- WO₃ [Cmcm], negative charge carriers (e⁻): r2SCAN + SOC thermopower at room temperature for a doping level of 1e+18 cm⁻³ -425 uV/K, thermopower at room temperature for a doping level of 1e+19 cm⁻³ -240 uV/K, thermopower at room temperature for a doping level of 1e+20 cm⁻³ -132 uV/K, thermopower at room temperature for a doping level of 1e+21 cm⁻³ -42 uV/K
- BaIn₂P₂ [P2₁/m], negative charge carriers (e⁻): HSE06 + SOC thermopower at room temperature for a doping level of 1e+18 cm⁻³ -397 uV/K, thermopower at room temperature for a doping level of 1e+19 cm⁻³ -205 uV/K, thermopower at room temperature for a doping level of 1e+20 cm⁻³ -61 uV/K
- stannite Cu₂BeSnS₄, negative charge carriers (e⁻): HSE06 + SOC thermopower at room temperature for a doping level of 1e+18 cm⁻³ -323 uV/K, thermopower at room temperature for a doping level of 1e+19 cm⁻³ -149 uV/K, thermopower at room temperature for a doping level of 1e+20 cm⁻³ -88 uV/K, thermopower at room temperature for a doping level of 1e+21 cm⁻³ -28 uV/K
- NaAlSi [P4/nmm], hole-type charge carriers: r2SCAN + SOC (remark: The undoped crystal's own electrons and holes change the coefficient by 10 μV/K or more up to 10²¹ per cm³ at 300 K, up to 10²¹ at 600 K and up to 10²¹ at 900 K, and the second set's often at heavier doping and lower temperature too. Those values hang on the overlap, and on giving electrons and holes the same relaxation time. r2SCAN can close a real gap. HSE06 gives these bands no gap) thermopower at room temperature for a doping level of 1e+18 cm⁻³ 42 uV/K, thermopower at room temperature for a doping level of 1e+19 cm⁻³ 42 uV/K, thermopower at room temperature for a doping level of 1e+20 cm⁻³ 44 uV/K, thermopower at room temperature for a doping level of 1e+21 cm⁻³ 28 uV/K
- ordered Ba₁.₅Ca₀.₅Ge [Ibam], negative charge carriers (e⁻): r2SCAN + SOC (remark: The undoped crystal's own electrons and holes change the coefficient by 10 μV/K or more up to 10¹⁸ per cm³ at 300 K, up to 10¹⁹ at 600 K and up to 10²⁰ at 900 K, and the second set's often at heavier doping and lower temperature too. Those values hang on the gap, and on giving electrons and holes the same relaxation time. r2SCAN usually makes a gap too narrow. HSE06 gives these bands a gap of 0.33 eV) thermopower at room temperature for a doping level of 1e+18 cm⁻³ -288 uV/K, thermopower at room temperature for a doping level of 1e+19 cm⁻³ -143 uV/K, thermopower at room temperature for a doping level of 1e+20 cm⁻³ -49 uV/K
- Ba5Bi2OSe [P4/mmm], electrons: HSE06 + SOC thermopower at room temperature for a doping level of 1e+18 cm⁻³ -326 uV/K, thermopower at room temperature for a doping level of 1e+19 cm⁻³ -148 uV/K, thermopower at room temperature for a doping level of 1e+20 cm⁻³ -43 uV/K
- chalcopyrite CdSnP₂, hole-type charge carriers: r2SCAN + SOC (remark: The undoped crystal's own electrons and holes change the coefficient by 10 μV/K or more up to 10¹⁸ per cm³ at 900 K, and the second set's often at heavier doping and lower temperature too. Those values hang on the gap, and on giving electrons and holes the same relaxation time. r2SCAN usually makes a gap too narrow. HSE06 gives these bands a gap of 1.24 eV) thermopower at room temperature for a doping level of 1e+18 cm⁻³ 440 uV/K, thermopower at room temperature for a doping level of 1e+19 cm⁻³ 264 uV/K, thermopower at room temperature for a doping level of 1e+20 cm⁻³ 135 uV/K, thermopower at room temperature for a doping level of 1e+21 cm⁻³ 48 uV/K
- Bi₄MgO₈ [P-1], negative charge carriers (e⁻): r2SCAN + SOC (remark: The undoped crystal's own electrons and holes change the coefficient by 10 μV/K or more up to 10¹⁸ per cm³ at 900 K, and the second set's often at heavier doping and lower temperature too. Those values hang on the gap, and on giving electrons and holes the same relaxation time. r2SCAN usually makes a gap too narrow. HSE06 gives these bands a gap of 1.68 eV) thermopower at room temperature for a doping level of 1e+18 cm⁻³ -544 uV/K, thermopower at room temperature for a doping level of 1e+19 cm⁻³ -347 uV/K, thermopower at room temperature for a doping level of 1e+20 cm⁻³ -160 uV/K, thermopower at room temperature for a doping level of 1e+21 cm⁻³ -41 uV/K
- Ca₂MgMoN₄ [Pmn2₁], negative charge carriers (e⁻): HSE06 + SOC thermopower at room temperature for a doping level of 1e+18 cm⁻³ -650 uV/K, thermopower at room temperature for a doping level of 1e+19 cm⁻³ -452 uV/K, thermopower at room temperature for a doping level of 1e+20 cm⁻³ -255 uV/K, thermopower at room temperature for a doping level of 1e+21 cm⁻³ -91 uV/K
- rock-salt PrBi, hole-type charge carriers: hybrid DFT (HSE06) thermopower at room temperature for a doping level of 1e+18 cm⁻³ -4 uV/K, thermopower at room temperature for a doping level of 1e+19 cm⁻³ -3 uV/K, thermopower at room temperature for a doping level of 1e+20 cm⁻³ -3 uV/K, thermopower at room temperature for a doping level of 1e+21 cm⁻³ 7 uV/K
- CuAlGeSe₄ [I-4], negative charge carriers (e⁻): HSE06 + SOC thermopower at room temperature for a doping level of 1e+18 cm⁻³ -477 uV/K, thermopower at room temperature for a doping level of 1e+19 cm⁻³ -286 uV/K, thermopower at room temperature for a doping level of 1e+20 cm⁻³ -123 uV/K, thermopower at room temperature for a doping level of 1e+21 cm⁻³ -37 uV/K
- ZnTa2O6 [C2/m], holes: r2SCAN + SOC thermopower at room temperature for a doping level of 1e+18 cm⁻³ 691 uV/K, thermopower at room temperature for a doping level of 1e+19 cm⁻³ 493 uV/K, thermopower at room temperature for a doping level of 1e+20 cm⁻³ 297 uV/K, thermopower at room temperature for a doping level of 1e+21 cm⁻³ 117 uV/K
- La₄Ti₃O₁₂ [R-3], hole-type charge carriers: r2SCAN + SOC thermopower at room temperature for a doping level of 1e+18 cm⁻³ 696 uV/K, thermopower at room temperature for a doping level of 1e+19 cm⁻³ 499 uV/K, thermopower at room temperature for a doping level of 1e+20 cm⁻³ 308 uV/K, thermopower at room temperature for a doping level of 1e+21 cm⁻³ 141 uV/K
- Ag5PS4Cl2 [Amm2], electrons: HSE06 + SOC thermopower at room temperature for a doping level of 1e+18 cm⁻³ -324 uV/K, thermopower at room temperature for a doping level of 1e+19 cm⁻³ -144 uV/K, thermopower at room temperature for a doping level of 1e+20 cm⁻³ -39 uV/K
- SrCa5S6 [C2/m], electrons: HSE06 + SOC thermopower at room temperature for a doping level of 1e+18 cm⁻³ -495 uV/K, thermopower at room temperature for a doping level of 1e+19 cm⁻³ -300 uV/K, thermopower at room temperature for a doping level of 1e+20 cm⁻³ -125 uV/K, thermopower at room temperature for a doping level of 1e+21 cm⁻³ -28 uV/K
- ZB InAs, hole-type charge carriers: r2SCAN + SOC (remark: The undoped crystal's own electrons and holes change the coefficient by 10 μV/K or more up to 10¹⁹ per cm³ at 300 K, up to 10¹⁹ at 600 K and up to 10²⁰ at 900 K, and the second set's often at heavier doping and lower temperature too. Those values, of which some even have their sign reversed, hang on the gap, and on giving electrons and holes the same relaxation time. r2SCAN usually makes a gap too narrow. HSE06 gives these bands a gap of 0.32 eV) thermopower at room temperature for a doping level of 1e+18 cm⁻³ 68 uV/K, thermopower at room temperature for a doping level of 1e+19 cm⁻³ 240 uV/K, thermopower at room temperature for a doping level of 1e+20 cm⁻³ 102 uV/K, thermopower at room temperature for a doping level of 1e+21 cm⁻³ 41 uV/K
- CsLaNb₂O₇ [P4/mmm], hole-type charge carriers: r2SCAN + SOC thermopower at room temperature for a doping level of 1e+18 cm⁻³ 697 uV/K, thermopower at room temperature for a doping level of 1e+19 cm⁻³ 498 uV/K, thermopower at room temperature for a doping level of 1e+20 cm⁻³ 301 uV/K, thermopower at room temperature for a doping level of 1e+21 cm⁻³ 118 uV/K
- YInS₂ [R3m], hole-type charge carriers: r2SCAN + SOC thermopower at room temperature for a doping level of 1e+18 cm⁻³ 374 uV/K, thermopower at room temperature for a doping level of 1e+19 cm⁻³ 186 uV/K, thermopower at room temperature for a doping level of 1e+20 cm⁻³ 56 uV/K
- plattnerite (PbO₂), hole-type charge carriers: r2SCAN + SOC (remark: The undoped crystal's own electrons and holes change the coefficient by 10 μV/K or more up to 10²⁰ per cm³ at 300 K, up to 10²¹ at 600 K and up to 10²¹ at 900 K, and the second set's often at heavier doping and lower temperature too. Those values, of which some even have their sign reversed, hang on the overlap, and on giving electrons and holes the same relaxation time. r2SCAN can close a real gap) thermopower at room temperature for a doping level of 1e+18 cm⁻³ -24 uV/K, thermopower at room temperature for a doping level of 1e+19 cm⁻³ -19 uV/K, thermopower at room temperature for a doping level of 1e+20 cm⁻³ 26 uV/K, thermopower at room temperature for a doping level of 1e+21 cm⁻³ 80 uV/K
- Bi₂O₂Se [I4/mmm], negative charge carriers (e⁻): HSE06 + SOC thermopower at room temperature for a doping level of 1e+18 cm⁻³ -298 uV/K, thermopower at room temperature for a doping level of 1e+19 cm⁻³ -124 uV/K, thermopower at room temperature for a doping level of 1e+20 cm⁻³ -45 uV/K
- B2 RhGa [Pm-3m], electrons: r2SCAN + SOC (remark: The undoped crystal's own electrons and holes change the coefficient by 10 μV/K or more up to 10²¹ per cm³ at 300 K, up to 10²¹ at 600 K and up to 10²¹ at 900 K, and the second set's often at heavier doping and lower temperature too. Those values hang on the overlap, and on giving electrons and holes the same relaxation time. HSE06 gives these bands no gap) thermopower at room temperature for a doping level of 1e+18 cm⁻³ -4 uV/K, thermopower at room temperature for a doping level of 1e+19 cm⁻³ -4 uV/K, thermopower at room temperature for a doping level of 1e+20 cm⁻³ -4 uV/K, thermopower at room temperature for a doping level of 1e+21 cm⁻³ -5 uV/K
- RbNaO [P4/nmm], negative charge carriers (e⁻): HSE06 + SOC thermopower at room temperature for a doping level of 1e+18 cm⁻³ -356 uV/K, thermopower at room temperature for a doping level of 1e+19 cm⁻³ -170 uV/K, thermopower at room temperature for a doping level of 1e+20 cm⁻³ -49 uV/K
- Li₄RhH₅ [I4/mmm], hole-type charge carriers: r2SCAN + SOC (remark: The undoped crystal's own electrons and holes change the coefficient by 10 μV/K or more up to 10²¹ per cm³ at 300 K, up to 10²¹ at 600 K and up to 10²¹ at 900 K, and the second set's often at heavier doping and lower temperature too. Those values, of which some even have their sign reversed, hang on the overlap, and on giving electrons and holes the same relaxation time. r2SCAN can close a real gap) thermopower at room temperature for a doping level of 1e+18 cm⁻³ -1 uV/K, thermopower at room temperature for a doping level of 1e+19 cm⁻³ -1 uV/K, thermopower at room temperature for a doping level of 1e+20 cm⁻³ -1 uV/K, thermopower at room temperature for a doping level of 1e+21 cm⁻³ -1 uV/K
- BaGaH₅ [P2₁], negative charge carriers (e⁻): r2SCAN + SOC thermopower at room temperature for a doping level of 1e+18 cm⁻³ -518 uV/K, thermopower at room temperature for a doping level of 1e+19 cm⁻³ -321 uV/K, thermopower at room temperature for a doping level of 1e+20 cm⁻³ -140 uV/K, thermopower at room temperature for a doping level of 1e+21 cm⁻³ -27 uV/K